{"compound": "La3AuN3", "space_group": "P4/mmm", "method": "DFT (PBEsol)", "heat of formation [eV per atom]": -1.24}
{"compound": "tetragonal CsRb3Te2", "space_group": "P-4m2", "method": "WC", "heat of formation [eV per atom]": -1.00}
{"compound": "orthorhombic W3Mn", "space_group": "Cmmm", "method": "HSE06 hybrid DFT", "remark": "doubtful", "heat of formation [eV per atom]": 0.20}
{"compound": "rhombohedral BaPt2Cd", "space_group": "R-3m", "method": "DFT (PBEsol)", "heat of formation [eV per atom]": -0.52}
{"compound": "tetragonal Cs5AgCl4", "space_group": "I4/mmm", "method": "PET-MAD-S 1.6 (machine-learned potential)", "heat of formation [eV per atom]": -1.76}
{"compound": "BiInSb2Te6", "space_group": "Cm", "method": "DFT-LDA", "heat of formation [eV per atom]": -0.18}
{"compound": "orthorhombic BaCaSi4", "space_group": "C2221", "method": "DFT-LDA", "remark": "doubtful: it includes the strain energy of another functional's geometry", "heat of formation [eV per atom]": -0.39}
{"compound": "orthorhombic BaCa2S3", "space_group": "Immm", "method": "DFT (PBEsol)", "heat of formation [eV per atom]": -2.06}
{"compound": "trigonal Zr2SnS2Se4", "space_group": "P3m1", "method": "r²SCAN+D3(BJ)-ATM", "heat of formation [eV per atom]": -1.27}
{"compound": "rhombohedral CdHgZn2O4", "space_group": "R3m", "method": "DFT-LDA", "heat of formation [eV per atom]": -1.21}
{"compound": "Sr2ZnWO6", "space_group": "I4/m", "method": "HSE06 hybrid DFT", "heat of formation [eV per atom]": -2.50}
{"compound": "tetragonal HfZr2Al", "space_group": "P4/mmm", "method": "optPBE-vdW", "heat of formation [eV per atom]": -0.28}